First-principles data

At the DFT (PBE) level, In3NPAs (space group P3m1) (+4.5% biaxial strain in the (0001) plane, other dimensions held) shows a density of states within about 0.2 eV of the Fermi level of 0.111 states/eV per atom and a mean in-plane stress, positive in tension of 5.100 GPa.
According to DFT (PBE), A15 V$_{3}$Sn (space group Pm$\bar{3}$n) has a density of states within about 0.2 eV of the Fermi level of 1.492 states/eV per atom.
According to DFT (r2SCAN), orthorhombic NbTi$_{3}$Si$_{4}$ (space group Pmmm) has a density of states within about 0.2 eV of the Fermi level of 0.579 states/eV per atom.
According to DFT (PBEsol), hcp aluminum (space group P6$_{3}$/mmc) (+3% shear deformation between [1$\bar{1}$00] and [11$\bar{2}$0]) (remark: doubtful: the differences between the cells may be largely numerical noise or rounding) has a density of states within about 0.2 eV of the Fermi level of 0.415 states/eV per atom and a mean Fermi velocity of 14.83 10⁵ m/s.
According to DFT (r2SCAN), trigonal HfWB (space group P3m1) has a density of states within about 0.2 eV of the Fermi level of 0.768 states/eV per atom and a mean Fermi velocity of 3.414 10⁵ m/s.
At the TPSS level, tetragonal ditantalum silicide (space group I4/mcm) shows a density of states within about 0.2 eV of the Fermi level of 0.544 states/eV per atom.
According to DFT (PBEsol), trigonal WSiC$_{2}$ (space group P3m1) (ε$_{biax}$ = -0.5% in the (0001) plane) (remark: doubtful: the average over energy may be far from the value at the Fermi level itself, and can even change the other way) has a density of states within about 0.2 eV of the Fermi level of 0.321 states/eV per atom.
According to DFT-LDA, AgGaSeTe (space group P3m1) has a density of states within about 0.2 eV of the Fermi level of 0.432 states/eV per atom.
At the vdW-DF-cx level, Au3La (space group Fm-3m) (remark: doubtful) shows a density of states within about 0.2 eV of the Fermi level of 0.372 states/eV per atom.
At the GFN1-xTB (tight binding) level, an ultrathin sheet of NbWS$_{3}$Se shows a density of states within about 0.2 eV of the Fermi level of 0.737 states/eV per atom.
According to DFT (r2SCAN), RuO2 (space group P42/mnm) (-2.4% biaxial strain in the (001) plane) has a density of states within about 0.2 eV of the Fermi level of 0.445 states/eV per atom.
According to DFT (PBE), NiMn (space group P-6m2) (remark: doubtful) has a density of states within about 0.2 eV of the Fermi level of 1.577 states/eV per atom and a mean Fermi velocity of 2.617 10⁵ m/s.